Computed values

crystal  symmetry  theory  remark  top optical phonon [cm⁻¹]
silver uranium oxide Ag2UO4  Cmmm  LDA+U  without LO-TO splitting  608
Nb4Li3 intermetallic  P6/mmm  DFT-PBEsol  without LO-TO splitting  586
sodium titanium selenide NaTiSe4  P21/c  DFT-PBEsol  without LO-TO splitting  334
magnesium scandium bismuth oxide Mg2ScBiO6  R3  DFT-PBEsol  without LO-TO splitting  625